Compound & Symmetry & Functional & Mixing energy relative to Au and Rh in the Fm$\bar{3}$m structure [meV per atom] & Voigt-Reuss-Hill Poisson ratio ν$_{VRH}$ & Longitudinal sound velocity v$_{l}$ (polycrystalline) [km s⁻¹] & Speed of sound (shear waves, polycrystal) [km s⁻¹] & Elastic-constant Debye temperature T$_{D}$ [K] \\
\hline
Rh$_{3}$Au intermetallic & No. 221 & GGA-PBEsol & 194.1 & 0.329 & 5.146 & 2.597 & 356.6 \\